First-principles data

Within HSE06, the monoclinic CsBiGeS4 (010) surface (space group P21/c) (half a plane of S termination above half a plane of S, S, Bi, Ge, Cs2S2, Ge, Bi, S and 2 S, from the bulk band edges) is found to have a valence band maximum below the vacuum level of 6.4 eV.
Within HSE06, the (111) surface of LaAuOSe (space group Cmme) (ending in half a plane of Au over La, from the bulk band edges) is found to have a valence band maximum below the vacuum level of 3.6 eV.
Within r2SCAN+rVV10, the rhombohedral BiSiSe3 (10-17) surface (space group R-3) (Se termination above Se (out of SiSe), Si (out of SiSe), BiSe and Se, from the bulk band edges) is found to have a valence band maximum below the vacuum level of 5.3 eV.
the rhombohedral Ca3CoIrO6 (01-12) surface (space group R-3c) (O termination above CaCo, from the bulk band edges) was studied in HSE06, where its valence band maximum below the vacuum level equals 5.2 eV.
The (110) surface of ZnGa2O4 (space group Imma) (ending in half a plane of Ga over ZnGaO4, from the bulk band edges) was studied in r²SCAN, where its valence band maximum below the vacuum level equals 6.4 eV.
Within r²SCAN, the scheelite ZrGeO4 (110) surface (O termination above O and ZrGe, from the bulk band edges) is found to have a valence band maximum below the vacuum level of 7.8 eV.
the monoclinic C12H6Br2Cu2FeN8 (100) surface (space group C2/c) (Cu termination above C, from the bulk band edges) was studied in r2SCAN+rVV10, where its valence band maximum below the vacuum level equals 5.0 eV.
Within HSE06, the tetragonal Bi3O2S3 (118) surface (space group I4/mmm) (S termination above Bi, Bi and O2S2, from the bulk band edges) is found to have a valence band maximum below the vacuum level of 4.8 eV.
Within r²SCAN, the rhombohedral Rb2LiGaF6 (0001) surface (space group R-3m) (half a plane of Li termination above RbF3, from the bulk band edges) is found to have a valence band maximum below the vacuum level of 6.9 eV.
Within HSE06, the monoclinic Na6(PO4)2·H2O (101) surface (space group C2/c) (NaO termination above Na, from the bulk band edges) is found to have a valence band maximum below the vacuum level of 6.7 eV.
Within HSE06, the B20 OsSi (110) surface (Si termination above OsSi, from the bulk band edges) is found to have a valence band maximum below the vacuum level of 5.5 eV.
the monoclinic Cu3GaAl2Se6 (001) surface (space group C2) (CuGaSe2 termination above CuAlSe2 and CuAlSe2, from the bulk band edges) was studied in HSE06, where its valence band maximum below the vacuum level equals 5.8 eV.
The (100) surface of Y2SiO4(CO3) (space group P-1) (ending in O over 2 O, from the bulk band edges) was studied in HSE06, where its valence band maximum below the vacuum level equals 8.5 eV.
The (110) surface of rock-salt CaTe (space group Fm-3m) (ending in half a plane of CaTe over CaTe, from the bulk band edges) was studied in HSE06, where its valence band maximum below the vacuum level equals 5.0 eV.
the monoclinic Sr6Mg7H26 (51-2) surface (space group C2/m) (half a plane of H termination above H, H, half a plane of H and 2 H, from the bulk band edges) was studied in r²SCAN, where its valence band maximum below the vacuum level equals 5.3 eV.
Within r2SCAN+U, the huntite-type LaFe3(BO3)4 (11-23) surface (O termination above 2 O and LaO, from the bulk band edges) is found to have a valence band maximum below the vacuum level of 6.7 eV.